DFT results

wurtzite gallium arsenide, biaxially strained by +1.5% in the (11-20) plane by PET-OMAD-S+D3(BJ) (machine-learned potential) → E_strain 4.445 meV per atom, half-trace of the in-plane stress tensor (compression negative) 2.113 GPa
β-Sn (I41/amd), +1.6% biaxial strain in the (100) plane by HSE06 (remark: without LO-TO splitting) → highest-frequency Γ mode without LO–TO splitting 130 cm⁻¹ [experimental value: Sn (β-Sn, I41/amd): highest zone-centre phonon = 126.6 cm⁻¹ (Γ5 mode, zero-pressure value of fit to pressure data, Raman spectroscopy)]
B3AlNSb3 (R3m) by vdW-DF-cx (remark: doubtful: it includes the strain energy of another functional's geometry) → ΔE_f 0.63 eV/atom
CsRbCdZrO4 (I-4) by TASK (remark: doubtful) → directionally averaged hole effective mass (harmonic mean) 3.027 m_0